| Formula | Space group | System | Method | Remark | Total energy with respect to the I4̄2m configuration with 100% unlike-atom pairs [meV per atom] |
|---|---|---|---|---|---|
| CdK₂SiTe₄ | I4̄2m, tetragonal | I4̄2m ordered phase, 33% dissimilar pairs | sX-LDA | doubtful: it includes the strain energy of another functional's geometry | 77.83 |
| SnZnNa₂Se₄ | I4̄2m, tetragonal | I4̄2m ordered phase, 33% dissimilar pairs | HSEsol | doubtful: it includes the strain energy of another functional's geometry | 58.54 |